Simulation summary

| formula | symmetry | functional | result |
|---|---|---|---|
| Sr3MgPdO6 | R-3c | r2SCAN | quadrupole coupling size (Mg) 6.03 MHz; highest NQR line (Mg) 1.81 MHz; field gradient Vzz (O) 11.3 ×10²¹ V/m²; field gradient's asymmetry (O) 0.13; quadrupole coupling size (O) 6.98 MHz; highest NQR line (O) 2.09 MHz |
| hexagonal Sc3CuAu2In3 | P-62m | r2SCAN | quadrupole coupling size (Cu) 18.0 MHz; highest NQR line (Cu) 8.98 MHz; field gradient Vzz (In) 5.29 ×10²¹ V/m²; field gradient's asymmetry (In) 0.93; quadrupole coupling size (In) 98.7 MHz; highest NQR line (In) 15.2 MHz |
| YRhPdAu | Pmmm | r2SCAN | quadrupole coupling size (Pd) 137 MHz; highest NQR line (Pd) 41.1 MHz |
| ZnNiSnO(PO4)2 | Pnma | r²SCAN+U | quadrupole coupling size (Ni) 17.6 MHz; highest NQR line (Ni) 9.33 MHz; field gradient Vzz (Sn) 11.3 ×10²¹ V/m²; field gradient's asymmetry (Sn) 0.33 |
| tetragonal K5O2Cl | I4/mcm | r2SCAN | quadrupole coupling size (Cl) 1.62 MHz; highest NQR line (Cl) 0.809 MHz |
| tetragonal Mg2Pd4Cu2B | I4/mmm | r2SCAN | quadrupole coupling size (Pd) 61.0 MHz; highest NQR line (Pd) 16.7 MHz; field gradient Vzz (Cu) -0.90 ×10²¹ V/m²; field gradient's asymmetry (Cu) 0.00; quadrupole coupling size (Cu) 4.80 MHz; highest NQR line (Cu) 2.40 MHz |
| rhombohedral Na3PdIn3O8 | R-3m | r2SCAN | quadrupole coupling size (In) 163 MHz; highest NQR line (In) 27.0 MHz |
| monoclinic SrBiBSe4 | C2/m | r²SCAN+rVV10 | quadrupole coupling size (Bi) 400 MHz; highest NQR line (Bi) 65.3 MHz; field gradient Vzz (B) 2.72 ×10²¹ V/m²; field gradient's asymmetry (B) 0.01; quadrupole coupling size (B) 2.67 MHz; highest NQR line (B) 1.34 MHz |
| Rb3Br2Cl | Immm | r²SCAN+rVV10 | quadrupole coupling size (Cl) 0.834 MHz; highest NQR line (Cl) 0.447 MHz |
| GaZr2Te4 | C2/m | r²SCAN+rVV10 | quadrupole coupling size (Zr) 17.0 MHz; highest NQR line (Zr) 5.11 MHz |
| monoclinic K3Sc2InTe6 | C2/m | r²SCAN+rVV10 | quadrupole coupling size (In) 14.0 MHz; highest NQR line (In) 2.34 MHz |
| SrPtBi2 | Cmmm | r²SCAN+rVV10 | quadrupole coupling size (Bi) 550 MHz; highest NQR line (Bi) 91.2 MHz |
| trigonal CoRhIO6 | P-31c | r2SCAN | quadrupole coupling size (O) 9.07 MHz; highest NQR line (O) 2.50 MHz |
| monoclinic KScNpCl6 | C2/c | r²SCAN+U | quadrupole coupling size (Sc) 18.7 MHz; highest NQR line (Sc) 4.01 MHz |
| orthorhombic Rb2LiNbSe4 | Fddd | r²SCAN+rVV10 | quadrupole coupling size (Li) 0.043 MHz; highest NQR line (Li) 0.022 MHz; field gradient Vzz (Nb) -2.61 ×10²¹ V/m²; field gradient's asymmetry (Nb) 0.12; quadrupole coupling size (Nb) 20.2 MHz; highest NQR line (Nb) 3.36 MHz |
| orthorhombic BaSr2Cu | Cmcm | r²SCAN+rVV10 | quadrupole coupling size (Sr) 8.24 MHz; highest NQR line (Sr) 1.26 MHz; field gradient Vzz (Cu) -3.65 ×10²¹ V/m²; field gradient's asymmetry (Cu) 0.71; quadrupole coupling size (Cu) 19.4 MHz; highest NQR line (Cu) 10.5 MHz |
| monoclinic NaLuAs2O7 | C2 | r2SCAN | quadrupole coupling size (Lu) 428 MHz; highest NQR line (Lu) 90.9 MHz; field gradient Vzz (As) 13.1 ×10²¹ V/m²; field gradient's asymmetry (As) 0.11; quadrupole coupling size (As) 98.2 MHz; highest NQR line (As) 49.2 MHz |
| trigonal CaMg2(PO4)2 | P-3 | r2SCAN | quadrupole coupling size (Mg) 5.73 MHz; highest NQR line (Mg) 1.72 MHz; field gradient Vzz (P) -1.02 ×10²¹ V/m²; field gradient's asymmetry (P) 0.00 |
| YbFeRhGe2 | I-4m2 | r2SCAN | quadrupole coupling size (Ge) 27.0 MHz; highest NQR line (Ge) 4.26 MHz |
| orthorhombic CoAlGe | Pnma | r2SCAN | quadrupole coupling size (Al) 11.8 MHz; highest NQR line (Al) 3.20 MHz; field gradient Vzz (Ge) -9.53 ×10²¹ V/m²; field gradient's asymmetry (Ge) 0.84; quadrupole coupling size (Ge) 45.2 MHz; highest NQR line (Ge) 7.07 MHz |
| orthorhombic LaCuO3 | Pnma | r2SCAN | quadrupole coupling size (Cu) 1.41 MHz; highest NQR line (Cu) 0.756 MHz |
| Ti3CoZn | P21/m | r2SCAN | quadrupole coupling size (Zn) 15.4 MHz; highest NQR line (Zn) 4.34 MHz |
| tetragonal BaLaMn2Se5 | P4/mmm | r²SCAN+rVV10 | quadrupole coupling size (La) 11.4 MHz; highest NQR line (La) 2.45 MHz; field gradient Vzz (Mn) -0.27 ×10²¹ V/m²; field gradient's asymmetry (Mn) 0.00; quadrupole coupling size (Mn) 2.18 MHz; highest NQR line (Mn) 0.653 MHz |
| orthorhombic Cs2HfBi2 | Ibam | r²SCAN+rVV10 | quadrupole coupling size (Hf) 1010 MHz; highest NQR line (Hf) 216 MHz; field gradient Vzz (Bi) 34.7 ×10²¹ V/m²; field gradient's asymmetry (Bi) 0.15; quadrupole coupling size (Bi) 354 MHz; highest NQR line (Bi) 59.0 MHz |
| rhombohedral Li3SrMnN3 | R-3 | r2SCAN | quadrupole coupling size (Sr) 37.2 MHz; highest NQR line (Sr) 6.20 MHz; field gradient Vzz (Mn) 0.65 ×10²¹ V/m²; field gradient's asymmetry (Mn) 0.00; quadrupole coupling size (Mn) 5.16 MHz; highest NQR line (Mn) 1.55 MHz |
| orthorhombic SrCo2Ga2 | Fddd | r2SCAN | quadrupole coupling size (Co) 52.7 MHz; highest NQR line (Co) 11.1 MHz; field gradient Vzz (Ga) 9.68 ×10²¹ V/m²; field gradient's asymmetry (Ga) 0.90; quadrupole coupling size (Ga) 40.0 MHz; highest NQR line (Ga) 22.5 MHz |
| triclinic C18H13ClN2O | P-1 | r²SCAN+rVV10 | quadrupole coupling size (Cl) 67.4 MHz; highest NQR line (Cl) 33.8 MHz |
| trigonal CsSrMn2Br8 | P-3 | r²SCAN+U+rVV10 | quadrupole coupling size (Sr) 17.1 MHz; highest NQR line (Sr) 2.86 MHz; field gradient Vzz (Mn) -0.98 ×10²¹ V/m²; field gradient's asymmetry (Mn) 0.00; quadrupole coupling size (Mn) 7.83 MHz; highest NQR line (Mn) 2.35 MHz |
| orthorhombic Zr3AlN | Cmcm | r2SCAN | quadrupole coupling size (N) 0.236 MHz; highest NQR line (N) 0.182 MHz |
| orthorhombic HgC4N2H4Br2 | Imma | r²SCAN+rVV10 | quadrupole coupling size (Br) 147 MHz; highest NQR line (Br) 74.1 MHz |
| rhombohedral NaInS2 | R-3m | r2SCAN | quadrupole coupling size (In) 20.6 MHz; highest NQR line (In) 3.43 MHz; field gradient Vzz (S) -2.31 ×10²¹ V/m²; field gradient's asymmetry (S) 0.00; quadrupole coupling size (S) 3.87 MHz; highest NQR line (S) 1.93 MHz |
| monoclinic RbCeBeSe3 | P21/m | r²SCAN+rVV10 | quadrupole coupling size (Be) 0.455 MHz; highest NQR line (Be) 0.230 MHz |